Calculated properties

| Crystal | System | Functional | Remark | Result |
|---|---|---|---|---|
| fluorinated monoclinic HfO2(-111), with 18.3 F per nm², after adding 3.1 HF per nm² | one impact of a neutral 25 eV Ar atom, incidence normal to the surface, impact site 0.1 Å from the uppermost Hf atom, passing 0.82 Å from F sitting 1.7 Å above the top and 0.10 Å from Hf sitting at the top, target at 0 K | r²SCAN molecular dynamics | not checked against measurements; the total energy wasn't well conserved; one trajectory, not a mean | kinetic energy of the scattered Ar 5.48 eV; Ar energy retention on reflection 21.9 % |
| initially clean Cu(111) carrying 9.1 Cl per square nanometre | one impact of a neutral 15 eV Ar atom, incident normally, aimed 0.1 Å from the middle of the widest space between the top atoms, path passing Cu 0.5 Å below the top at 0.09 Å and Cu 2.5 Å below the top at 1.39 Å, slab at 0 K | r²SCAN molecular dynamics | not checked against measurements; one trajectory, not a mean | kinetic energy of the scattered Ar 2.54 eV; Ar energy retention on reflection 16.9 %; polar emission angle of reflected argon, measured from the target normal 1 degrees; scattering angle of reflected Ar relative to the incident direction 179 degrees |
| Cl/Si(111) with one Cl atop every surface Si atom | one impact of a neutral 25 eV Ar atom, normal incidence, impact parameter 1.72 Å to Cl (2.1 Å above the top) and 1.72 Å to Si (at the top), slab at 0 K | r²SCAN molecular dynamics | not checked against measurements; one trajectory, not a mean | kinetic energy of the scattered Ar 2.56 eV; Ar energy retention on reflection 10.2 %; polar emission angle of reflected argon, measured from the target normal 8 degrees; scattering angle of reflected Ar relative to the incident direction 172 degrees |
| free sheet of graphene | one impact of a neutral 15 eV Ar atom, normal incidence, impact line 1.10 Å from one top C atom and 1.11 Å from another top C atom, slab at 0 K | r²SCAN molecular dynamics | not checked against measurements; one trajectory, not a mean | kinetic energy of the scattered Ar 1.33 eV; Ar energy retention on reflection 8.8 %; polar emission angle of reflected argon, measured from the target normal 5 degrees; scattering angle of reflected Ar relative to the incident direction 175 degrees |
| bare W(110) surface | one impact of a neutral 50 eV Ar atom, normal incidence, impact line 1.57 Å from one top W atom and 1.69 Å from another top W atom, slab at 0 K | r²SCAN molecular dynamics | one trajectory, not a mean | kinetic energy of the scattered Ar 13.42 eV; Ar energy retention on reflection 26.8 %; polar emission angle of reflected argon, measured from the target normal 7 degrees; scattering angle of reflected Ar relative to the incident direction 173 degrees |
| β-Si3N4(0001) with surface densities of 6.0 nm⁻² for NH2 and 6.0 nm⁻² for NH | one impact of a neutral 25 eV Ar atom, incident along the normal, aimed at a point 0.1 Å from the highest Si atom, on a line that passes 0.52 Å from H 0.9 Å above the top and 0.98 Å from N at the top, slab at 0 K | r²SCAN molecular dynamics | not checked against measurements; one trajectory, not a mean | kinetic energy of the scattered Ar 3.50 eV; Ar energy retention on reflection 14.0 %; polar emission angle of reflected argon, measured from the target normal 12 degrees; scattering angle of reflected Ar relative to the incident direction 168 degrees |
| amorphous SiO2 with Si-CH3 at a density of 4.1 nm⁻² | one impact of a neutral 25 eV Ar atom, incident normally, aimed 0.1 Å from the middle of the widest space between the top atoms, path passing O 1.7 Å below the top at 1.83 Å and O 2.5 Å below the top at 1.53 Å, slab at 0 K | RPBE molecular dynamics | not checked against measurements; one trajectory, not a mean; a learned potential made the glass | kinetic energy of the scattered Ar 1.95 eV; Ar energy retention on reflection 7.8 % |